{"compound": "Ba4Al6O12Te", "space_group": "I-43m", "system": "on the lattice of Sr4Al6O12Te", "method": "rMS-RPBEl", "remark": "doubtful", "hole mass (harmonic mean over directions) [m_e]": 2.357}
{"compound": "YScTl2S4", "space_group": "#10", "method": "DFT-r2SCAN", "hole mass (harmonic mean over directions) [m_e]": 0.345, "shear modulus (Hill average) [GPa]": 30.40, "Young's modulus (Hill average) [GPa]": 76.51, "Poisson's ratio (Hill average)": 0.258, "longitudinal speed of sound in a polycrystal [km/s]": 4.074}